Simulation summary

Q: What does r²SCAN+rVV10 give for the reaction O-AlMeCl* + N2O → O-AlCl(OMe)* + N2 (oxidant's insertion; following O-H* + AlMe2Cl → O-AlMeCl* + CH4; the grafted Al is bonded to one O and one OH of the surface) on (101) face of α-cristobalite (SiO2) bearing 4.9 single silanols (≡Si–OH) per square nanometre (1.63 nm² cell)?
A: The computed energy gap of the unreacted thin slab including surface states is 5.51 eV and the computed E_LUMO − E_HOMO of the thin slab in the TS configuration (surface states counted) is 2.93 eV.

Task: estimate the r²SCAN+rVV10 result for the reaction SiCl2(g) + CH3* → CH2(SiHCl2)* (insertion in a surface bond) at a surface Si atom on otherwise H-covered 4H-SiC(11-20) (a neighbouring C bears H, 1.07 nm² cell) (remark: its k-points omit Γ, so the gap may be too wide).
Answer: computed energy gap of the unreacted thin slab including surface states 3.95 eV, computed E_LUMO − E_HOMO of the thin slab in the TS configuration (surface states counted) 2.89 eV and computed gap between the highest occupied and lowest unoccupied levels of the thin slab bearing the adsorbed products (surface states included) 3.95 eV

Task: estimate the HSE06-D3(BJ)//r²SCAN+rVV10 result for the etch step *Sn + *OH + HBr(g) → *Sn-Br + H2O(g) (HBr turning OH into H2O) on hydroxylated rutile SnO2(110), with 4.7 terminal OH and 4.7 bridging OH per nm² (1.29 nm² cell) (remark: sensitive to the slab's thickness).
Answer: computed E_gap (thin slab, incl. surface states, before reaction) 3.36 eV, highest occupied level of the slab relative to the vacuum level before reaction -8.41 eV, vacuum-referenced lowest unoccupied eigenvalue of the slab prior to the step -5.05 eV, computed electronic gap of the thin product slab (surface states included, no gas-phase products present) 2.77 eV, top of the slab's occupied states relative to vacuum at the end of the step, with any evolved gas removed -8.01 eV and E_LUMO − E_vac of the slab (after the step, any gaseous product desorbed) -5.24 eV

Task: estimate the HSE06-D3(BJ)//r²SCAN+rVV10 result for the reaction O-H* + SiH2(NHtBu)2 → O-SiH2(NHtBu)* + tBuNH2 (first ligand exchange) on hydroxylated monoclinic HfO2(-111), with 2.3 terminal OH and 2.3 bridging OH per nm² (1.31 nm² cell).
Answer: computed energy gap of the unreacted thin slab including surface states 5.93 eV, highest occupied level of the slab relative to the vacuum level before the reaction -7.75 eV, lowest unoccupied eigenvalue of the slab prior to the step (E_vac = 0) -1.82 eV, computed final-state band gap Eg of the thin slab (with surface states, without any gas-phase product) 5.71 eV, top of the slab's occupied states referenced to vacuum after the step once any gaseous product has left -6.92 eV and E_LUMO of the reacted slab vs. vacuum (any gas-phase product removed) -1.21 eV

Q: What does HSE06-D3(BJ)//r²SCAN+rVV10 give for the etch step (*Si)2(*SiF)SiF + F2(g) → (*Si)(*SiF)SiF2 + *SiF (F2 breaking the Si-Si back bond; doped with P; P in place of a subsurface Si, two bonds from the site) on silicon (100) surface in the 2×1 reconstruction with one fluorine atom at each end of every dimer (1.18 nm² cell) (remark: a state is metallic, and so sensitive to the k-mesh; for very heavy doping, and the dopant's effect is uncertain by about 0.1 eV; its electronic state is in doubt; its k-points omit Γ, so the gap may be too wide)?
A: The computed electronic gap of the thin product slab (surface states included, no gas-phase products present) is 0.15 eV, the top of the slab's occupied states relative to vacuum at the end of the step, with any evolved gas removed is -5.45 eV and the E_LUMO − E_vac of the slab (after the step, any gaseous product desorbed) is -5.30 eV.

Task: estimate the HSE06-D3(BJ)//r²SCAN+rVV10 result for the etch step *SbH2 + *SbH → *Sb + SbH3(g) (SbH3 forming from SbH2 and a neighbouring SbH; once the site has reacted with 3 HBr) on (110) face of GaSb with no preadsorbed species (1.58 nm² cell) (remark: its k-points omit Γ, so the gap may be too wide; the initial surface may have a lower form).
Answer: computed E_gap (thin slab, incl. surface states, before reaction) 1.64 eV, highest occupied level of the slab relative to the vacuum level before reaction -5.73 eV and vacuum-referenced lowest unoccupied eigenvalue of the slab prior to the step -4.09 eV

Task: estimate the HSE06-D3(BJ)//r²SCAN+rVV10 result for the etch step F2(g) → 2 F (together on a further Ge), with the surface's Ge-Ge parted (the first reaction of F2 near the Ge-Ge dimer bond of (*Ge)2(*GeH)GeF) on germanium (100) surface in the 2×1 reconstruction with one hydrogen atom at each end of every dimer (1.28 nm² cell) (remark: its k-points omit Γ, so the gap may be too wide).
Answer: computed E_gap (thin slab, incl. surface states, before reaction) 1.75 eV, highest occupied level of the slab relative to the vacuum level before reaction -5.41 eV, vacuum-referenced lowest unoccupied eigenvalue of the slab prior to the step -3.66 eV and computed gap between the highest occupied and lowest unoccupied levels of the thin slab with adsorbed products, including surface states 0.61 eV

Q: What does HSE06-D3(BJ)//r²SCAN+rVV10 give for the reaction N-H* + PO(OMe)3 → N-PO(OMe)2* + MeOH (first ligand exchange) on (0001)-oriented beta-Si3N4 with surface concentrations of 6.0 NH2/nm2 and 6.0 NH/nm2 (1.50 nm² cell)?
A: The computed energy gap of the unreacted thin slab including surface states is 4.14 eV, the highest occupied level of the slab relative to the vacuum level before the reaction is -4.87 eV, the lowest unoccupied eigenvalue of the slab prior to the step (E_vac = 0) is -0.73 eV, the computed E_LUMO − E_HOMO of the thin slab in the TS configuration (surface states counted) is 4.43 eV, the computed final-state band gap Eg of the thin slab (with surface states, without any gas-phase product) is 4.24 eV and the top of the slab's occupied states referenced to vacuum after the step once any gaseous product has left is -4.87 eV.